{"formula": "CdHg2S3", "sg": "Cmc21, no. 36", "xc": "hybrid DFT (HSE06)", "theoretical energy gap [eV]": 1.03}